formula, space group, case, method, remark, result
Ti₆Nb₄CoPd, I4/mmm, +1.5% biaxial strain parallel to (110), DFT-PBEsol, doubtful, energy relative to the unstrained cell 2.311 meV/atom
La6Cu3Ni, Amm2, +0.5% uniaxial strain along [010], PET-OMAD-S (machine-learned potential), -, "energy relative to the unstrained cell 0.073 meV/atom; uniaxial stress, positive in tension 0.185 GPa"